Task: estimate the r2SCAN meta-GGA result for a neutral O monovacancy in perovskite RuYO3.
Answer: change of the net moment by a vacancy 0.00 μB

Q: What does r2SCAN meta-GGA give for a neutral Zn monovacancy in AlZn2O2N [Cmc21]?
A: The change of the net moment by a vacancy is 1.78 μB.